Simulation summary

compound, symmetry, system, functional, result
Ti2Au, I4/mmm, -, PBEsol, "resistivity times mean free path, ρλ (mean over directions) 16.65 10⁻¹⁶ Ω m²; resistivity times mean free path, ρλ (in the basal plane) 18.54 10⁻¹⁶ Ω m²; resistivity times mean free path, ρλ (along c) 13.84 10⁻¹⁶ Ω m²; Poisson's ratio (Hill average) 0.337; longitudinal speed of sound in a polycrystal 4.774 km/s; transverse speed of sound in a polycrystal 2.365 km/s"
RaSrSTe, R3m, on the lattice of BaSrSTe, r2SCAN, static dielectric constant 11.1